{"compound": "AsNi5Si", "space_group": "#123", "system": "uniaxial strain ∥ [001]: -1%", "method": "DFT-HSE06", "density of states within about 0.2 eV of the Fermi level [states/eV per atom]": 0.403, "energy relative to the unstrained cell [meV/atom]": 0.372, "uniaxial stress, positive in tension [GPa]": -1.077}
{"compound": "stibnite diantimony trisulfide", "system": "uniaxial [001] strain of +2%, laterally clamped", "method": "rVV10", "lowest optical phonon at the zone centre (negative if imaginary) [cm⁻¹]": 18.26}